First-principles data

With r2SCAN+rVV10, we obtain for the band of the Si-O stretch of O bonded to Hf and Si (mixed with the symmetric Hf-O stretch of O bonded to Hf and Si; the higher in wavenumber of 2 such; one mode per cell) at the reacting site after the step O-H* + O-HfCl3* → (O)2HfCl2* + HCl (earlier: HfCl4 binds at O-H and loses Cl as HCl) on amorphous SiO2 with 4.1 OH/nm² (slab model with a cell area of 1.5 nm²) (remark: not checked against measurements; one small patch, and a learned potential made the glass; the product may have lower forms) an infrared intensity (per cell, field normal to the surface) of 290 km/mol.
Calculations on the band of the rock of CH3 bonded to Si (the 3rd highest in wavenumber of 3 such; 2 modes per cell) at the reacting site after the step N-H* + SiMe3Cl → N-SiMe2Cl* + CH4 on β-Si3N4(0001) surface terminated with 6.0 NH2 and 6.0 NH per nm² (slab model with a cell area of 1.5 nm²) with r2SCAN+rVV10 (remark: not checked against measurements; the product may have lower forms) yield an infrared intensity (per cell, field normal to the surface) of 6.3 km/mol.
Calculations on the band of the wag of SiH2 bonded to Cl and Ge (one mode per cell) at the reacting site after the step SiH2Cl2(g) → SiH2Cl* + Cl* (at two bonded surface atoms (bare Ge and bare Ge)) on Si(110) covered with hydrogen except at the reacting site (slab model with a cell area of 1.3 nm²) with GGA-PBEsol (remark: not checked against measurements; the product may have lower forms; rough, from few k-points) yield an infrared intensity (per cell, summed over both in-plane directions) of 57 km/mol.
Calculations on the band of the C-C stretch of CH3 bonded to C (mixed with the N-C stretch of CH3 bonded to N; the higher in wavenumber of 2 such; one mode per cell) at the reacting site after the step O-H* + Hf(NEtMe)4 → O-Hf(NEtMe)3* + HNEtMe on Ge(100)-(2×1), with one OH and one H on each dimer, and every OH on the same side of the row (1.3 nm² cell) with GGA-PBEsol (remark: not checked against measurements; the product may have lower forms) yield an infrared intensity (per cell, field normal to the surface) of 0.7 km/mol.